First-principles data

| compound | method | remark | substitutional zinc energy relative to the most stable zinc state there [eV] | interstitial or interstitialcy Zn defect energy, with the most stable Zn state there as zero [eV] |
|---|---|---|---|---|
| grain boundary diffusion of Zn in bcc Mo along the Σ5(310)[001] symmetric tilt boundary | RPBE | the same calculation in r2SCAN missed its lab check | 0.00 | 1.17 |